[r2SCAN] amorphous In-Ga oxide (In:Ga = 1:5), 108 O atoms, defect-free, quenched sample 7 (remark: not checked against measurements; a learned potential made the glass): standard deviation of the initial-state O 1s core-level shift across atoms = 0.39 eV, min. O 1s ΔE_B (initial state, vs. mean) = -0.91 eV, ΔBE_max(O 1s) (initial-state approximation, referenced to the site average) = 1.10 eV